Simulation summary

rev-vdW-DF2 gives the elementary step cyclo[C(CHC)CHCCHCHCH]* + O* -> cyclo[C(CHC)CCCHCHCH]* + OH* on the Ru(101̄1) surface (remark: this method missed its lab check; the barrier may be too low, as DFT didn't follow the whole path) an activation barrier from reactants adsorbed at infinite separation of 1.68 eV.